DFT results

LAK on r²SCAN geometries run on F-43m GaAs containing 3.4×10²⁰ cm⁻³ of Y_Ga defects (1.56% of Ga sites), without spin-orbit coupling, periodic arrangement of neutral dopant atoms, undoped bulk r2SCAN cell dimensions (remark: not checked against measurements) finished: energy of the conduction valley at L relative to the band edge (undoped host) = 0.271 eV, change on doping in the energy of the conduction valley at L relative to the band edge = 0.000 eV
TASK on r²SCAN geometries run on F-43m GaSb containing 2.7×10²⁰ cm⁻³ of Zn_Ga defects (1.56% of Ga sites), ordered neutral dopants, r2SCAN+rVV10 lattice parameters of the pristine host, spin-orbit coupling neglected (remark: not checked against measurements) finished: energy of the conduction valley at L relative to the band edge (undoped host) = 0.217 eV, change on doping in the energy of the conduction valley at L relative to the band edge = -0.003 eV, energy of the conduction valley at 0.81 of the way from Γ to X relative to the band edge (undoped host) = 0.670 eV, change on doping in the energy of the conduction valley at 0.81 of the way from Γ to X relative to the band edge = -0.002 eV